Calculated properties

We ran rev-vdW-DF2//r2SCAN+rVV10 on AsH3 adsorbed on dried amorphous SiO2, with strained, exposed Si and 1.4 free OH per nm² (1.45 nm² cell) (remark: not checked against measurements; one patch of a glass that a learned potential made; the slab has a lower form) and found that its molecular E_ads, negative for exothermic adsorption is -0.36 eV.

We ran r2SCAN+rVV10 on an unsupported (100) nanosheet comprising 6 cationic layers of m-HfO2 (P21/c) (adsorbate: O as peroxide, atoms added per face per cell: 2, cell area: 27 Å²) (remark: not checked against measurements) and found that its percent change in the distance between cation planes 1 and 2 with respect to the bulk (counting inward from each surface and averaging the two) is 2.5 %, its percent change in the distance between cation planes 2 and 3 with respect to the bulk (counting inward from each surface and averaging the two) is 0.1 % and its percent change in the distance between cation planes 3 and 4 with respect to the bulk (counting inward from each surface and averaging the two) is 0.3 %.